Calculated properties

DD-RSH-CAM predicts that the point defect Cu_Mo in 2H-molybdenum diselenide has a distance from the Cu atom to its nearest neighbour, Se (charge 0) of 2.42 Å, a displacement of the Cu atom from the lattice site (charge 0) of 0.43 Å, a distance from the Cu atom to its nearest neighbour, Se (charge -1) of 2.42 Å, a displacement of the Cu atom from the lattice site (charge -1) of 0.46 Å, a distance from the Cu atom to its nearest neighbour, Se (charge -2) of 2.43 Å and a displacement of the Cu atom from the lattice site (charge -2) of 0.39 Å.